Calculated properties

gas-phase dissociative ionization e⁻ + InMeI2 → InI2⁺ + CH3 + 2 e⁻ by r²SCAN-D4//ωB97X-D3(BJ) (remark: not checked against measurements) => thermodynamic energy threshold E_thr at 0 K 9.73 eV
gaseous Nb(OEt)4, name: tetraethoxoniobium by PBE0-D3(BJ)//ωB97X-D3(BJ) (remark: not checked against measurements) => vertical ionization potential 5.96 eV, adiabatic ionisation energy 4.74 eV, adiabatic electron affinity (EA_a) 0.39 eV, VDE of the anion 0.90 eV
clean W(110) vs. amorphous SiO2 with 4.1 OH/nm², initial uptake of HfCl4 after the inhibitor thiophene (100 Pa; a layer with a one-molecule gap in each cell wherever it stays), precursor gas at 10 Pa by transition-state theory on rev-vdW-DF2//r²SCAN+rVV10 (no better than guessing on published processes) (remark: this method missed its lab check on sticking probabilities; first steps on ideal surfaces, not a film's selectivity; one patch of a glass that a learned potential made; the limits are for a further step that takes 1 s or no time; the slab has a lower form; this approach missed its lab check on selectivity; uptake on W(110) may be too high) => lower limit of log_10[R_uptake(W(110))/R_uptake(SiO2)] at 350 °C -2.5, log10(uptake rate on W(110) / uptake rate on SiO2) at 350 °C, upper limit 1.0
TiSi (space group Pnma), isolated 1.25 nm thick (001) slab, 20-atomic-layer slab, Si/Ti-terminated on both sides with an as-cut spacing of 1.13 Å to the next Si/Ti layer, transport along [100] at 300 K by DFT (r2SCAN) (remark: not checked against measurements) => Sharvin conductance per unit width with E_F shifted by -0.2 eV 3.66 G₀/nm, Sharvin conductance per unit width with E_F shifted by -0.1 eV 3.03 G₀/nm, Sharvin conductance per unit width with E_F shifted by +0.1 eV 4.08 G₀/nm, Sharvin conductance per unit width with E_F shifted by +0.2 eV 3.76 G₀/nm
cleavage of the W–O bond by HCl in water for the WO2(OH)-OWO2OH cluster model of WO3, 3 extra explicit H2O, [preassociated etchant] = 1 M, via initial coordination of the entering group to the metal by ωB97M-V/SMD//B3LYP-D4 (remark: this method missed its lab check; rough, as its top isn't a saddle; the metal has fewer neighbors than in many solids, so may react far more easily than its film; the metal may hold too few waters; ωB97M-V's barriers on metals are below measured ones; forms with a further bridge, which can be much lower, were left out) => ΔG‡(25 °C, largest rise from reactants or any earlier minimum) 56.7 kJ/mol, log₁₀(k_TST/s⁻¹) per bond (25 °C, [preassociated etchant] = 1 M) 2.9
gas-phase dissociative electron attachment e⁻ + MoO(NMe2) → MoO⁻ + NMe2 by r²SCAN-D4//ωB97X-D3(BJ) (remark: not checked against measurements; a ground state's spin is unsure) => thermodynamic energy threshold E_thr at 0 K 2.62 eV
amorphous silicon oxycarbide with 9% C and no H (modelled as Si42C10O64), one CO2 molecule, at one cell's lowest site, centred 2.9 Å from the nearest atom of the undisturbed glass, closest contact C to O 2.90 Å by r²SCAN on r²SCAN+rVV10 geometries (remark: not checked against measurements; the glass is a bond-switching model; for the intact gas, which may also react with the glass) => E(host + dissolved gas) − E(host) − E(free gas) -0.25 eV
β-Si3N4(0001) with surface group densities of 6.0 nm⁻² for OH and 6.0 nm⁻² for NH, etch step (*N)2(*NH)Si(OH) + HF(g) + NH3(g) → (*N)(*NH)SiF(OH) + *NH + NH3(g) (HF breaking the Si-N back bond (to *N), with NH3 as the proton's relay), 1.50 nm² surface cell by HSE06-D3(BJ)//r²SCAN+rVV10 (remark: one edge is a state of the slab's back; the saddle covers only a later part of the step; the surface is metastable, as it has a lower form) => computed E_g of the thin slab at the TS, surface states included 5.04 eV
SiO2 on Si(001) (model 2), Si atom (bonded to 1 H at 1.49 Å, 1 O at 1.63 Å and 2 Si at 2.29 to 2.31 Å; bonded to the added H; 2.3 Å into the Si from the interface) at an O vacancy with added H (charge -1; 1.1 Å into the Si from the interface) in a stack by hybrid DFT (HSE06) (remark: one small model of the interface; the passivant doesn't stay bonded at the defect) => IAO atomic charge of silicon in the electronic ground state 0.60 e
free-standing wurtzite (P6_3mc) GaN(10-10) slab with 6 cation layers, (2×1) surface cell of 33 Å², 2 HF adsorbed per side by one-shot HSE06 on r²SCAN+rVV10 orbitals and geometries (remark: not checked against measurements) => surface energy γ (mean of both faces, relative to the crystal and free HF at 0 K) -0.7 J m⁻², ΔE vs. bulk WZ (P63mc) + free HF at 0 K -127.1 meV per cation, [E(slab + n HF) − E(bare slab) − n E(HF)]/n -2.610 eV
gaseous IrF6, name: iridium hexafluoride by r²SCAN-D4//ωB97X-D3(BJ) (remark: not checked against measurements; includes a large, rough spin-orbit shift) => vertical EA 4.80 eV, adiabatic electron affinity (EA_a) 5.15 eV, VDE of the anion 5.33 eV
the 180° domain wall on (10-10) in wurtzite ZnO, the zigzag inversion boundary IDB* by r²SCAN+rVV10 (remark: this method missed its lab check) => expansion across the domain wall 7 pm
c-BP, Co_B, defect charge +1, spin moment 1 μ_B, 1×10²⁰ defects per cm³, phonon-electron scattering not included by PBEsol (partly with r²SCAN force constants) + T-matrix and Boltzmann transport (remark: the same calculation in r2SCAN missed its lab check on dopants that give free carriers; leaves out scattering by the defect's spin or reorientation; rough, as its spin state depends on the k-points) => phonon thermal conductivity at 300 K with the defect's mass mismatch but unchanged force constants 199 W/(m·K), κ_L (300 K, defect IFC perturbation only) 112 W/(m·K)
substrate-free alpha-Al2O3 film (R-3c corundum) with (11-20) orientation and 5 layers of cations, Miller indices referred to a 4.8 × 4.8 × 13.0 Å cell, clean surface by r²SCAN+rVV10 (remark: not checked against measurements) => average bond length in cation layer 1 from the surface (averaged over both surfaces) 1.851 Å, average bond length in cation layer 2 from the surface (averaged over both surfaces) 1.900 Å, average bond length in cation layer 3 from the surface (averaged over both surfaces) 1.899 Å
reaction CClBr3(g) + e⁻ → CBr3⁺(g) + Cl(g) + 2e⁻ by ωB97M-V//ωB97X-D3(BJ) => thermodynamic energy threshold E_thr at 0 K 10.73 eV
HBr adsorbed on amorphous Si2N2O with 1.7 NH2, 3.4 OH and 3.4 NH per nm², coverage 0.85 per nm², intact by HSE06-D3//r²SCAN+rVV10 (remark: not checked against measurements; one small patch, and a learned potential made the glass; the surface is metastable, as it has a lower form; at best metastable, as a reacted form is lower in r2SCAN+rVV10) => adsorption energy (negative if bound) -0.51 eV
2H-WSe2 (space group P6_3/mmc), Fe_i by DD-RSH-CAM => d_NN(Fe–Se) at q = +2 2.35 Å, d_NN(Fe–Se) at q = +1 2.30 Å, d_NN(Fe–Se) at q = 0 2.31 Å
H at an O vacancy site in amorphous Ga Zn oxide with Ga and Zn in the atomic ratio 1:1, Ga–H–Zn bridge in charge state +1, Ga–H 1.63 Å, H–Zn 1.83 Å, min. H···O separation 2.60 Å by DFT (r2SCAN) (remark: a learned potential made the glass; this method's wavenumbers just missed their lab check) => highest hydrogen mode frequency, harmonic 1644 cm⁻¹, q_Bader(H) -0.46 e
SiH2/anatase TiO2(101) adsorption system with a bare substrate, non-dissociative adsorption, θ = 0.86 nm⁻² by RPBE-D3//r²SCAN+rVV10 (remark: not checked against measurements; the gap nearly closes, so it's sensitive to the cell and method) => adsorption energy (negative if bound) -3.56 eV
gaseous HCS, name: thioformyl radical by ωB97M-V without VV10//ωB97X-D3(BJ) => electric dipole moment 0.98 D
low-density a-InGaZnO4 model with ρ = 5.53 g·cm⁻³, In atom (bonded to 4 O; to 5 O without the defect; 2.47 Å from the defect) at an O vacancy holding one H (charge -1; as H on metal; the missing O was bonded to 1 In, 2 Ga and 1 Zn; nearest metals Ga at 1.8 Å, In at 2.5 Å, Ga at 2.5 Å, Zn at 2.7 Å and Zn at 2.9 Å) by DFT (r2SCAN) (remark: such values missed their lab check, which had only other elements; a learned potential made the glass; it may ionize in a larger cell; metals trap two of the electrons, and in HSE06 such forms are almost never as stable as charge +1; includes a lasting rearrangement of the glass) => ¹¹⁵In nuclear quadrupole coupling constant (C_Q) -234 MHz, asymmetry parameter η of the electric field gradient tensor 0.09
molybdenum-doped SnO2 (space group P42/mnm) with 4.17% of the tin substituted (1.1×10²¹ dopant atoms/cm³), neutral dopants on a regular lattice, r2SCAN cell of the dopant-free crystal, SOC off by TASK on r²SCAN geometries (remark: not checked against measurements) => projection of the CBM state onto Mo 0.7 %, spin splitting at the bottom of the conduction band (E_minority − E_majority) 0.025 eV
an O vacancy near the interface of amorphous Al2O3 on amorphous InGaZn4O7, 1.0 Å into the amorphous InGaZn4O7 from interface 1, total charge +1, reaction: H in the O vacancy → the vacancy + H on a nearby anion by HISS (remark: one path at one site in one model; not checked against measurements) => barrier for the forward reaction 1.99 eV, E_TS − E_FS 1.69 eV, reaction energy, ΔE 0.30 eV
antiparallel bilayer SnS2 with AbC AcB stacking, biaxially strained by +2%, stacking written from the bottom layer up, anion sites capitalized by HSE06 on r²SCAN+rVV10 geometries (remark: not checked against measurements) => vacuum-aligned VBM (upper-side vacuum as zero, at 0.48 of the Γ-to-K path) -7.488 eV, layer 1 contribution to the VBM (layers counted from the bottom) 48 %, layer 2 contribution to the VBM (layers counted from the bottom) 52 %, CBM at M vs. vacuum (top surface) -5.135 eV, projected weight of the lowest-energy conduction band state on layer 1 from the bottom 40 %, projected weight of the lowest-energy conduction band state on layer 2 from the bottom 60 %
clean Ir(111) surface, C atom (bonded to 3 H and Ga; C-Ga 1.95 Å; one of 2 alike) of intact adsorbed GaMe3, coverage 0.98 × 10¹⁴ cm⁻² by PBEsol ΔSCF on r²SCAN+rVV10 geometries (remark: its lab check passed, but had no case like this; at best metastable, as a reacted form is lower) => C 1s core-level binding energy relative to E_F (calibrated against one experimental peak) 283.49 eV
oxidation of the Ge–Ge bond in the germanium cluster model GeF3–GeH3 by HO2⁻ in aqueous solution, reactants plus 3 explicit H2O, etchant conc. 1 M, multistep oxidative route by ωB97M-V/SMD//B3LYP-D4 (remark: this method missed its lab check; the vibrations don't confirm a saddle) => electronic energy of the fifth transition state relative to the separated reactants (Ge-O forms and Ge-O breaks) -36.2 kJ/mol
HfO2(-111) (monoclinic, fluorinated surface, 18.3 F/nm²), ligand transfer F* + TiCl4 → Cl* + TiFCl3, which hands Cl to a top Hf atom (originally bonded to 5 F and 3 O; already with 1 Cl in place of as many F), 1.31 nm² surface cell by r²SCAN+rVV10 (remark: the starting surface has a lower form; the surface is metastable, as it has a lower form) => ZPE correction to the adsorption energy before reaction 0.04 eV
SiHN(C(CH3)(NCH(CH3)2))(CH(CH3)2) adsorbed on Co(0001) by rev-vdW-DF2 => Bader charge on the adsorbate (net) 0.25 e, work function change upon adsorption at one adsorbate per 1.33 nm² -1.57 eV, highest harmonic wavenumber of the adsorbate 3152 cm⁻¹
adsorbed layer of N(CH3)2 on Al-terminated RuAl(100), surface cell area 1.07 nm² by r²SCAN+rVV10//rev-vdW-DF2 (remark: not checked against measurements; a forced packing, past saturation; the program warned about an electronic state) => average formation energy ΔE_form per adsorbed species at 7.4 adsorbates/nm², with gaseous CH4, NH3 and H2 as references 2.59 eV
F substituting for O at the head-to-tail 90° (101) domain wall in tetragonal PbTiO3, q = +1, defect site (0, 0.5, 0.5) in the nonpolar parent cell, 89 Å² of wall per defect by r²SCAN+rVV10 (remark: not checked against measurements; a lower bound) => domain-wall propagation barrier in the absence of the defect, at equal wall area 0.043 eV
polar orthorhombic (Pca21) HfO2 with Sc on 3.12% of the cation sites and F on 1.56% of the anion sites, stress-free, one quasi-random Hf31ScO63F cell, single domain, axis 1 the long one and 3 along the polarization as counted from fluorite by DFT (r2SCAN) (remark: not checked against measurements) => elastic modulus C44 96 GPa, elastic modulus C55 92 GPa, elastic modulus C66 134 GPa
Si-I, nearest-neighbor C_Si–Co_i pair, charge 0, C2v symmetry, local vibrational mode: the 2nd highest of 3 found about its light atoms by HSE06 at r²SCAN's lattice (remark: further local modes may be missing) => harmonic frequency calculated in the 64-atom host supercell with one k-point 617 cm⁻¹